Calculated properties

HfBr₄ adsorbed on the bare (110) facet of Mo (adsorbed without dissociation, 0.89/nm²) was studied in r2SCAN+rVV10 (remark: partly dissociated, with a bond stretched by over 18%), where its shortest bond from adsorbate Hf to surface Mo equals 2.74 angstrom, its shortest bond from adsorbate Br to surface Mo equals 2.69 angstrom and its largest Δd(Br-Hf) on adsorption equals 0.526 angstrom.